DFT results

Crystal; Symmetry; System; Method; Remark; Result
ordered Ge0.75Si0.25; R3m, No. 160; +2.4% biaxial strain parallel to (11-20), zero out-of-plane strain; Tersoff (force field); without LO-TO splitting; ω_max(Γ) 407 1/cm
IrRu; P-6m2, No. 187; (10-10) in-plane biaxial strain of -1%; PET-OMat-S (machine-learned potential); -; "energy difference ΔE with respect to the unstrained lattice 5.543 meV atom⁻¹; average of the two in-plane principal stresses (tension taken as positive) -6.449 GPa"
Cu2CoSn; Fm-3m; -; DFT (PBEsol); not the ground state; ΔH_f 0.17 eV/atom
TlMgAg4La2; P4/mmm, No. 123; -; DFT (r2SCAN); -; calculated energy band gap 0.00 eV